DFT results

Task: estimate the HSE06 ΔSCF on r²SCAN+rVV10 geometries result for an F atom (bonded to Si) of intact adsorbed SiF4 on clean monoclinic HfO2(001) slab (adsorption density 0.95 nm⁻²) (remark: not checked against measurements; the surface is metastable, as it has a lower form; at best metastable, as a reacted form is lower; a bond of the surface opens).
Answer: F 1s BE shift (reference: F attached to Si in SiF4 vapor) -1.78 eV

Task: estimate the r²SCAN with HSE06 band edges + a hydrogenic model with r²SCAN's band mass result for an Al atom occupying a Zn lattice site in orthorhombic ordered Mg0.5Zn0.5O in Pmc21 (ordered phase of the alloy, optimal growth conditions for incorporation, chemical potentials of -3.57 eV (Al) and 0 eV (Zn) relative to their elemental references) (remark: the host itself is unstable; the chemical potentials are unsure; not checked against measurements).
Answer: ΔEf(q = 0) with the Fermi energy at the VBM 0.94 eV

Task: estimate the PBEsol ΔSCF on r²SCAN+rVV10 geometries result for a Si atom (in SiH3; bonded to 3 H, and to O of the surface) of the adsorbed product of the step O-H* + SiH3(NiPr2) → O-SiH3* + HNiPr2 on OH-terminated amorphous Al2O3 (7.2 OH nm⁻²) (adsorption density 0.90 nm⁻²) (remark: not checked against measurements; one small patch, and a learned potential made the glass; the surface is metastable, as it has a lower form; the product may have lower forms).
Answer: ΔBE(Si 2p3/2) vs. Si bonded to 3 H and N in SiH3(NiPr2)(g) -0.43 eV

Q: What does HSE06 ΔSCF give for an O atom (bonded to 2 Ga at 1.81 to 1.82 Å with an angle of 110°; 3.7 Å from the defect's centre; 4.4 Å into the amorphous InGaZnO4 from the interface) at a Ga vacancy with added 2 H (charge -1; 4.0 Å into the amorphous InGaZnO4 from the interface) in a stack of a-HfO2/a-InGaZnO4 stack (remark: atoms' shifts narrowly missed their lab check; one small model of the interface; includes a wider rearrangement of the stack; the passivant doesn't stay bonded at the defect)?
A: The O 1s core-level shift relative to the same atom in the defect-free structure is -0.74 eV.

Task: estimate the DFT-r2SCAN result for the complex formed by an O atom occupying an As lattice site and interstitial H in AlAs (aluminum arsenide) (charge +2, Cs symmetry, local vibrational mode: the 5th highest of 7).
Answer: fraction of the mode's kinetic energy on an Al atom 1.93 Å from the defect's O (larger fraction of 2 such atoms) 0.28, fraction of the mode's kinetic energy on an Al atom 1.93 Å from the defect's O (smaller fraction of 2 such atoms) 0.28, mode kinetic energy fraction on the defect O 0.26, mode kinetic energy fraction on the defect H 0.03 and angle between ⟨100⟩ and the displacement of the defect O atom 23 degrees

Q: What does DFT-HSE06 give for a Si atom (bonded to 3 Si at 2.34 to 2.35 Å; 2.6 Å from the defect's centre; 4.9 Å into the Si from the interface) at a Si vacancy with added 3 H (charge 0; spin moment 1 μB; 3.3 Å into the Si from the interface) in a stack of structural model 3 of SiO2 on (001)-oriented Si (remark: one small model of the interface)?
A: The net charge on Si from ground-state IAO population analysis is -0.02 e.

Q: What does r²SCAN on HSE06 geometries give for a Li atom occupying an Al lattice site in AlN (aluminum nitride) (charge +1, spin 3/2, about C3v symmetry, nucleus: N with 4 Al at 1.87 to 1.94 Å, 3.13 Å from the atom with the most spin) (remark: in a test radical the isotropic part was over 25% off the all-electron value)?
A: The ¹⁴N isotropic hyperfine coupling constant is 0.51 MHz and the axial part b of the ¹⁴N hyperfine interaction (A∥ = a_iso + 2b) is 0.19 MHz.

Q: What does harmonic transition-state theory on r²SCAN+rVV10//rev-vdW-DF2 give for the reaction (CH3)2NNH2* → N(CH3)2* + NH2* on Ru(0001) precovered with 2.0 CH2CHCHCH2 per nm² (1.02 nm² cell) (remark: the same calculation in rev-vdW-DF2 missed its lab check on clean surfaces' barriers; any barrier to entering the layer is left out; may be too fast, as any rise to the separated fragments isn't counted)?
A: The log₁₀ of the reaction probability per gas-surface collision at 300 °C, without blocking by the layer is 0.0.